Computed values

| Crystal | System | Theory | Remark | Result |
|---|---|---|---|---|
| InGaZnO<sub>4</sub> in the amorphous state | In atom (bonded to 5 O and 1 H; to 6 O without the defect; 2.21 Å from the defect) at an O vacancy holding one H (charge +1; as H on metal; the missing O was bonded to 3 In and 1 Zn; nearest metals In at 2.1 Å, In at 2.3 Å, In at 2.4 Å, Zn at 2.4 Å and Zn at 3.0 Å) | LAK on r2SCAN geometries | such values missed their lab check, which had only other elements; a learned potential made the glass | ¹¹⁵In nuclear quadrupole coupling constant (C_Q) 209 MHz |
| amorphous InGaZnO_x (In/Ga/Zn molar ratio 5/1/6) | In atom (bonded to 5 O; 3.82 Å from the defect) at an O vacancy holding one H (charge -1; as H on metal; the missing O was bonded to 2 In and 2 Zn; nearest metals In at 1.6 Å, In at 1.9 Å, In at 2.5 Å, Zn at 2.5 Å and Zn at 2.8 Å) | HSE06 on r2SCAN geometries | such values missed their lab check, which had only other elements; a learned potential made the glass; it may ionize in a larger cell; metals trap two of the electrons, and in HSE06 such forms are almost never as stable as charge +1; includes a lasting rearrangement of the glass | ¹¹⁵In nuclear quadrupole coupling constant (C_Q) 246 MHz |
| amorphous In-Zn oxide (In:Zn = 1:1) | In atom (bonded to 6 O; 2.60 Å from the defect) at interstitial H (charge +1; as a hydroxyl; nearest metals Zn at 2.4 Å, Zn at 2.6 Å, In at 2.6 Å, In at 2.8 Å and In at 3.0 Å) | HSE06 on r2SCAN geometries | such values missed their lab check, which had only other elements; a learned potential made the glass | ¹¹⁵In nuclear quadrupole coupling constant (C_Q) -146 MHz |
| amorphous InGaZnO_x (In/Ga/Zn molar ratio 2/1/2) | In atom (bonded to 6 O; 3.59 Å from the defect) at an O vacancy holding two H (charge 0; as two H on metals; the missing O was bonded to 3 In and 1 Ga; nearest metals Ga at 1.9 Å, In at 2.3 Å, In at 2.6 Å, In at 2.6 Å and Ga at 3.3 Å) | HSE06 on r2SCAN geometries | such values missed their lab check, which had only other elements; a learned potential made the glass; the sign means little, as η is near 1 | ¹¹⁵In nuclear quadrupole coupling constant (C_Q) 123 MHz |
| amorphous InGaZnO_x (In/Ga/Zn molar ratio 10/1/1) | In atom (bonded to 5 O; 2.52 Å from the defect) at an O vacancy (charge 0; the missing O was bonded to 4 In; nearest metals In at 2.0 Å, In at 2.0 Å, In at 2.5 Å, In at 3.0 Å and Zn at 3.4 Å) | DFT (r2SCAN) | such values missed their lab check, which had only other elements; a learned potential made the glass; it may ionize in a larger cell | ¹¹⁵In nuclear quadrupole coupling constant (C_Q) -361 MHz; EFG asymmetry parameter η 0.32 |
| amorphous In-Ga-Zn oxide (In:Ga:Zn = 2:2:1) | In atom (bonded to 6 O; to 5 O without the defect; 2.73 Å from the defect) at interstitial H (charge -1; as a hydroxyl; nearest metals Zn at 2.5 Å, In at 2.7 Å, Zn at 2.7 Å, In at 3.0 Å and Ga at 3.1 Å) | DFT (r2SCAN) | such values missed their lab check, which had only other elements; a learned potential made the glass; metals trap two of the electrons, and in HSE06 such forms are almost never as stable as charge +1; the sign means little, as η is near 1 | ¹¹⁵In nuclear quadrupole coupling constant (C_Q) 171 MHz; EFG asymmetry parameter η 0.93 |
| non-crystalline In-Ga oxide of metal composition In:Ga = 3:1 | In atom (bonded to 6 O; 3.97 Å from the defect) at interstitial H (charge -1; as H on metal; nearest metals In at 1.8 Å, In at 1.9 Å, Ga at 2.8 Å, Ga at 3.0 Å and Ga at 3.7 Å) | LAK on r2SCAN geometries | such values missed their lab check, which had only other elements; a learned potential made the glass; usually not the lowest form at this charge | ¹¹⁵In nuclear quadrupole coupling constant (C_Q) -142 MHz |
| amorphous InGaZnO_x (In/Ga/Zn molar ratio 1/4/1) | In atom (bonded to 6 O; 2.67 Å from the defect) at interstitial H (charge +1; as a hydroxyl; nearest metals In at 2.5 Å, In at 2.7 Å, Ga at 3.0 Å, In at 3.2 Å and In at 3.3 Å) | HSE06 on r2SCAN geometries | such values missed their lab check, which had only other elements; a learned potential made the glass | ¹¹⁵In nuclear quadrupole coupling constant (C_Q) -167 MHz |
| amorphous In-Ga-Zn oxide (In:Ga:Zn = 3:1:1) | In atom (bonded to 5 O at 2.03 to 2.31 Å), defect-free, quenched sample 1 | DFT (r2SCAN) | such values missed their lab check, which had only other elements; a learned potential made the glass | ¹¹⁵In nuclear quadrupole coupling constant (C_Q) -234 MHz; EFG asymmetry parameter η 0.53 |
| non-crystalline In-Ga oxide of metal composition In:Ga = 1:1 | In atom (bonded to 7 O; 3.22 Å from the defect) at interstitial H (charge -1; as H on metal; nearest metals In at 1.9 Å, In at 2.3 Å, In at 2.7 Å, In at 3.2 Å and Ga at 3.4 Å) | LAK on r2SCAN geometries | such values missed their lab check, which had only other elements; a learned potential made the glass; usually not the lowest form at this charge | ¹¹⁵In nuclear quadrupole coupling constant (C_Q) -189 MHz |
| In<sub>2</sub>O<sub>3</sub> in the amorphous state | In atom (bonded to 5 O at 2.09 to 2.16 Å), defect-free quenched configuration #3 | r2SCAN with semicore states | such values missed their lab check, which had only other elements; a learned potential made the glass; the sign means little, as η is near 1 | ¹¹⁵In nuclear quadrupole coupling constant (C_Q) 214 MHz |
| non-crystalline In-Zn oxide of metal composition In:Zn = 2:1 | In atom (bonded to 5 O; 3.29 Å from the defect) at interstitial H (charge -1; as a hydroxyl; nearest metals Zn at 2.5 Å, Zn at 2.6 Å, In at 2.6 Å, In at 2.6 Å and In at 2.8 Å) | LAK on r2SCAN geometries | such values missed their lab check, which had only other elements; a learned potential made the glass; it may ionize in a larger cell; metals trap two of the electrons, and in HSE06 such forms are almost never as stable as charge +1; includes a lasting rearrangement of the glass | ¹¹⁵In nuclear quadrupole coupling constant (C_Q) 87 MHz |
| amorphous InGaZnO_x (In/Ga/Zn molar ratio 2/1/1) | In atom (bonded to 6 O; 3.91 Å from the defect) at an O vacancy (charge 0; the missing O was bonded to 1 In, 1 Ga and 1 Zn; nearest metals Ga at 1.5 Å, In at 1.9 Å, Zn at 2.5 Å, Ga at 3.4 Å and Zn at 3.5 Å) | DFT (r2SCAN) | such values missed their lab check, which had only other elements; a learned potential made the glass | ¹¹⁵In nuclear quadrupole coupling constant (C_Q) 229 MHz; EFG asymmetry parameter η 0.55 |
| amorphous In-Ga oxide (In:Ga = 1:2) | In atom (bonded to 5 O; 3.86 Å from the defect) at an O vacancy (charge 0; the missing O was bonded to 1 In and 2 Ga; nearest metals Ga at 1.6 Å, Ga at 1.8 Å, In at 2.2 Å, Ga at 3.2 Å and Ga at 3.5 Å) | LAK on r2SCAN geometries | such values missed their lab check, which had only other elements; a learned potential made the glass | ¹¹⁵In nuclear quadrupole coupling constant (C_Q) -249 MHz |
| amorphous In-Ga-Zn oxide (In:Ga:Zn = 1:2:1) | In atom (bonded to 5 O; 2.77 Å from the defect) at interstitial H (charge +1; as a hydroxyl; nearest metals Zn at 2.4 Å, Ga at 2.4 Å, In at 2.4 Å, Ga at 2.8 Å and In at 2.8 Å) | HSE06 on r2SCAN geometries | such values missed their lab check, which had only other elements; a learned potential made the glass | ¹¹⁵In nuclear quadrupole coupling constant (C_Q) -175 MHz |
| amorphous In-Ga-Zn oxide (In:Ga:Zn = 4:1:1) | In atom (bonded to 5 O; 3.73 Å from the defect) at interstitial H (charge -1; as H on metal; nearest metals Zn at 1.6 Å, In at 1.8 Å, In at 3.0 Å, Ga at 3.2 Å and In at 3.2 Å) | LAK on r2SCAN geometries | such values missed their lab check, which had only other elements; a learned potential made the glass; usually not the lowest form at this charge | ¹¹⁵In nuclear quadrupole coupling constant (C_Q) 111 MHz |